First-principles data

At the ωB97M-V//PBE0-D3(BJ) level, the gas-phase reaction InMe2(OiPr) + NH3 → InMe(NH2)(OiPr) + CH4 (remark: not checked against measurements; the barrier from the reactants' complex may be much higher) shows a HTS − ΣH(separated reactants) at 298 K, one step of 86.5 kJ mol⁻¹, a single-step Gibbs energy of the transition state relative to separated reactants at 298 K and 1 bar of 134 kJ mol⁻¹, a single-step Gibbs energy of the transition state relative to separated reactants at 500 K and 1 bar of 167 kJ mol⁻¹ and a single-step Gibbs energy of the transition state relative to separated reactants at 700 K and 1 bar of 199 kJ mol⁻¹.